At the rev-vdW-DF2 level, the band of the torsion of CH3 bonded to C (one mode per cell) at the reacting site after the step O-HfCl3* + tBuOH → O-HfCl2(OtBu)* + HCl (earlier: HfCl4 binds at O-H and loses Cl as HCl) on α-cristobalite SiO2(101) with 4.9 single silanols per nm² (1.6 nm² cell) (remark: such values missed their lab check in r2SCAN+rVV10; the product may have lower forms) shows a ν̃_harm of 277 cm⁻¹.
According to GGA-PBEsol, the band of the Si-N stretch of NH2 bonded to Hf and Si (the higher in wavenumber of 2 such; 3 modes per cell) at the reacting site after the step N-H* + HfBr4 → N-HfBr3* + HBr on β-Si3N4(0001) with 6.0 NH2 and 6.0 NH per nm² (1.5 nm² cell) (remark: such values missed their lab check in r2SCAN+rVV10; the product may have lower forms) has an intensity-weighted ⟨ν̃_harm⟩ of 798 cm⁻¹.
At the RPBE at r2SCAN's lattice level, the Al_Hf-H_i complex in ferroelectric orthorhombic HfO2 (charge 0, C1 symmetry, local vibrational mode: the highest of 2, mainly a stretch of O-H) (remark: rough, as the stretch pulls hard on its neighbours) shows a ν_harm of 3304 cm⁻¹.
According to rev-vdW-DF2, the band of the O-H stretch of hydrogen-bonded OH bonded to two Zn (one mode per cell) at the reacting site after the step O-HfCl3* + H2O → O-HfCl2(OH)* + HCl (earlier: HfCl4 binds at O-H and loses Cl as HCl) on a-InGaZnO4 (6.9 OH/nm²) (cell area 1.2 nm²) (remark: such values missed their lab check in r2SCAN+rVV10; one small patch, and a learned potential made the glass; other bonds also changed, which the equation doesn't show; the product may have lower forms) has a ν̃_harm of 3360 cm⁻¹.
At the r2SCAN+rVV10 level, the band of the Ge-N stretch of NH2 bonded to Ge (mixed with the wag of NH2 bonded to Ge; one mode per cell) at the reacting site after the step NH3(g) → NH2* + H* (at the two atoms of one dimer (bare Ge and bare Ge)) on (2×1) Si(001) with H termination everywhere else (cell area 2.4 nm²) (remark: the product may have lower forms) shows a ν̃_harm of 669 cm⁻¹ and an ω_harm (D in place of H) of 601 cm⁻¹.